DFT results

Compound	System	Theory	Remark	Zr 3d5/2 core ionization energy (relative to the vacuum level of the surface with no adsorbate, calibrated using one experimental peak) [eV]
hydroxylated monoclinic ZrO2(-111), with 4.5 bridging OH per nm²	surface Zr atom (bonded to 8 O; 1.9 Å below the adsorbate-free surface's top heavy atom) beside intact adsorbed SiMe3(OEt), coverage 0.75 per nm²	HSE06 ΔSCF on r²SCAN+rVV10 geometries	its lab check passed, but had no case like this; its calibration, in a metal, may not carry over; a bond of the surface opens; less sure for a transition metal in a compound	186.28